orthorhombic WHfC₂ (Imma, orthorhombic) / PBE (remark: doubtful) / relative energy E_rel (reference: R3̄m ordering) 48.74 meV atom⁻¹
ScGaN2 (Fd-3m) / PBEsol / relative energy E_rel (reference: R3̄m ordering) 6.327 meV atom⁻¹
BaSrO2 (Imma), C2/m order / rigid-ion Morse (force field) / relative energy E_rel (reference: R3̄m ordering) 14.90 meV atom⁻¹
TiCrC2 (P4/mmm) / PBEsol (remark: doubtful: it includes the strain energy of another functional's geometry) / relative energy E_rel (reference: R3̄m ordering) 80.66 meV atom⁻¹
cubic Nb₂CN (Fd3̄m, cubic) / LAK (remark: doubtful: it includes the strain energy of another functional's geometry) / relative energy E_rel (reference: R3̄m ordering) 9.242 meV atom⁻¹
MgZnSe2 (P4/mmm) / PBEsol / relative energy E_rel (reference: R3̄m ordering) -5.584 meV atom⁻¹
TiTaC2 (Imma) / PET-OMat-S (machine-learned potential) / relative energy E_rel (reference: R3̄m ordering) -2.153 meV atom⁻¹
L10 PdAu (P4/mmm) / PBE (remark: doubtful: it includes the strain energy of another functional's geometry) / relative energy E_rel (reference: R3̄m ordering) -18.36 meV atom⁻¹